Q: What does DFT (r2SCAN) give for Pt2RhCu3 (P4/mmm)?
A: The formation energy is -0.05 eV/atom.

Task: estimate the DFT-LDA result for Cs2KCoH6 (Fm-3m) (remark: doubtful).
Answer: electron effective mass 1.12 m_e

Q: What does vdW-DF-C09 give for W2S3Te (Imm2)?
A: The hole mass (harmonic mean over directions) is 1.639 m_e.

Q: What does SG4 give for KGeSb (R3m)?
A: The volume is 31.3 Å³/atom.